First-principles data

Cu3Au-type Pt3Ge(110) slab by r2SCAN (remark: perhaps lowered by a distortion) -> surface energy 1.1 J/m²
lead sesquioxide(0001) slab (R-3), slab: large by the study of adsorption in HSE06+D4 (starting from r2SCAN's structures) -> adsorption energy of OH by HSE06+D4 2.25 eV